Computed values

PBE+D3(BJ) gives trigonal TiVI$_{6}$ (space group P$\bar{3}$1m, trigonal) (+0.5% uniaxial strain along [0001]) a ⟨ε$_{⊥}$⟩ of -0.072 %.

r²SCAN gives Zr2Mo2C3Si (space group P63mc) (-3% uniaxial strain along [0001]) a ⟨ε$_{⊥}$⟩ of 0.942 %.

GGA-PBEsol gives trigonal Nb$_{2}$CN (space group P3m1, trigonal) (+1.2% uniaxial strain along [1-100]) a ⟨ε$_{⊥}$⟩ of -0.527 %.

GGA-PBEsol predicts that rhombohedral CuSnF$_{6}$ (space group R$\bar{3}$, rhombohedral) (+1% uniaxial strain along [0001]) has a ⟨ε$_{⊥}$⟩ of -0.643 %.

GGA-PBEsol gives hexagonal Ta$_{3}$Al$_{3}$C$_{5}$ (space group P6$_{3}$/mmc, hexagonal) (-0.5% uniaxial strain along [1-100]) a ⟨ε$_{⊥}$⟩ of 0.149 %.

r²SCAN gives hexagonal YAlO$_{3}$ (-1.6% uniaxial strain along [1-100]) a ⟨ε$_{⊥}$⟩ of 0.517 %.

GGA-PBEsol gives tetragonal BaPbZr$_{2}$O$_{6}$ (space group P4/mmm, tetragonal) (-1.6% uniaxial strain along [001]) a ⟨ε$_{⊥}$⟩ of 0.350 %.

GGA-PBEsol predicts that Ti2Si3C5 (space group P3m1) (+1% uniaxial strain along [0001]) has a ⟨ε$_{⊥}$⟩ of -0.232 %.

GGA-PBE predicts that ScAlO3 (space group R3c) (+2.4% uniaxial strain along [11-20]) has a ⟨ε$_{⊥}$⟩ of -0.699 %.

GGA-PBEsol gives rhombohedral CdSnP$_{2}$ (space group R3m, rhombohedral) (-1.5% uniaxial strain along [0001]) a ⟨ε$_{⊥}$⟩ of 0.354 %.

GGA-PBEsol gives trigonal WSiC$_{2}$ (space group P3m1, trigonal) (-0.5% uniaxial strain along [11-20]) a ⟨ε$_{⊥}$⟩ of 0.113 %.

GGA-PBEsol gives trigonal FeCoPd (space group P3m1, trigonal) (-2% uniaxial strain along [0001]) a ⟨ε$_{⊥}$⟩ of 0.882 %.

rev-vdW-DF2 gives h-BN (space group P6$_{3}$/mmc, hexagonal) (+3.6% uniaxial strain along [1-100]) a ⟨ε$_{⊥}$⟩ of -0.270 %.

rev-vdW-DF2 predicts that InGaSe2 (space group P3m1) (-3% uniaxial strain along [11-20]) has a ⟨ε$_{⊥}$⟩ of 0.734 %.

GGA-PBE gives Co2Ni2CuPd (space group P3m1) (+2% uniaxial strain along [0001]) a ⟨ε$_{⊥}$⟩ of -0.414 %.

GGA-PBEsol predicts that trigonal NiAgIn (space group P3m1, trigonal) (-1% uniaxial strain along [1-100]) has a ⟨ε$_{⊥}$⟩ of 0.442 %.

PBE+D3(BJ) gives WMoS4 (space group R3m) (+1.5% uniaxial strain along [1-100]) a ⟨ε$_{⊥}$⟩ of -0.314 %.

GGA-PBE gives rhombohedral NaLiTa$_{2}$O$_{6}$ (space group R3, rhombohedral) (+1.5% uniaxial strain along [0001]) a ⟨ε$_{⊥}$⟩ of -0.375 %.

GGA-PBEsol predicts that alpha-NaS (+1% uniaxial strain along [11-20]) has a ⟨ε$_{⊥}$⟩ of -0.246 %.

GGA-PBE predicts that Co3NiAl4 (space group R3) (-0.5% uniaxial strain along [11-20]) has a ⟨ε$_{⊥}$⟩ of 0.164 %.

GGA-PBEsol predicts that tetragonal BaMn$_{2}$Sb$_{2}$ (space group I4/mmm, tetragonal) (+2.4% uniaxial strain along [110]) (remark: not the ground state) has a ⟨ε$_{⊥}$⟩ of -0.869 %.

LDA predicts that trigonal Si$_{2}$GeSn (space group P3m1, trigonal) (+1.5% uniaxial strain along [11-20]) has a ⟨ε$_{⊥}$⟩ of -0.389 %.

GGA-PBEsol gives Hf4SnGeSi2O16 (space group P-4m2) (+0.8% uniaxial strain along [001]) a ⟨ε$_{⊥}$⟩ of -0.254 %.

GGA-PBEsol predicts that InGaPAs (space group P3m1) (-1% uniaxial strain along [0001]) has a ⟨ε$_{⊥}$⟩ of 0.214 %.